{"formula": "amorphous In-Zn oxide (In:Zn = 5:1)", "case": "In atom (bonded to 5 O; 3.90 Å from the defect) at an O vacancy (charge +2; the missing O was bonded to 3 In; nearest metals In at 2.2 Å, In at 2.4 Å, In at 2.7 Å, Zn at 2.9 Å and In at 3.4 Å)", "xc": "r²SCAN", "remark": "not checked against measurements; a learned potential made the glass; without the cell's charged background, about 0.2 eV higher per unit of positive charge; with the core hole its sign may differ", "initial-state In 1s binding-energy shift (relative to its element's mean in the defect-free film) [eV]": 0.04, "initial-state In 1s binding-energy shift (relative to the same atom without the defect) [eV]": 0.35}
{"formula": "non-crystalline In-Ga oxide of metal composition In:Ga = 2:1", "case": "In atom (bonded to 6 O; 3.87 Å from the defect) at an O vacancy holding two H (charge +2; as one H on metal and a hydroxyl; the missing O was bonded to 1 In and 2 Ga; nearest metals Ga at 2.0 Å, Ga at 2.1 Å, In at 2.4 Å, In at 3.0 Å and Ga at 3.7 Å)", "xc": "r²SCAN", "remark": "not checked against measurements; a learned potential made the glass; without the cell's charged background, about 0.2 eV higher per unit of positive charge; with the core hole its sign may differ", "initial-state In 1s binding-energy shift (relative to its element's mean in the defect-free film) [eV]": 0.00, "initial-state In 1s binding-energy shift (relative to the same atom without the defect) [eV]": 0.11}
{"formula": "non-crystalline In-Zn oxide of metal composition In:Zn = 2:1", "case": "In atom (neighbours O at 2.03, 2.08, 2.14 and 2.51 Å; H at 1.78 Å; nearest metal Zn at 2.94 Å; 1.78 Å from the defect) at an O vacancy holding one H (charge +1; as H on metal; the missing O was bonded to 3 In; nearest metals In at 2.0 Å, In at 2.3 Å, In at 3.4 Å, In at 3.6 Å and In at 3.8 Å)", "xc": "r²SCAN", "remark": "not checked against measurements; a learned potential made the glass; without the cell's charged background, about 0.2 eV higher per unit of positive charge; with the core hole its sign may differ", "initial-state In 1s binding-energy shift (relative to its element's mean in the defect-free film) [eV]": 0.49, "initial-state In 1s binding-energy shift (relative to the same atom without the defect) [eV]": 0.34}
{"formula": "non-crystalline In-Ga oxide of metal composition In:Ga = 3:1", "case": "In atom (bonded to 5 O; to 6 O without the defect; 3.87 Å from the defect) at interstitial H (charge -1; as H on metal; nearest metals In at 1.8 Å, In at 2.0 Å, Ga at 2.9 Å, In at 3.1 Å and In at 3.3 Å)", "xc": "r²SCAN", "remark": "not checked against measurements; a learned potential made the glass; usually not the lowest form at this charge; without the cell's charged background, about 0.2 eV higher per unit of positive charge; with the core hole its sign may differ", "initial-state In 1s binding-energy shift (relative to its element's mean in the defect-free film) [eV]": -0.05, "initial-state In 1s binding-energy shift (relative to the same atom without the defect) [eV]": 0.07}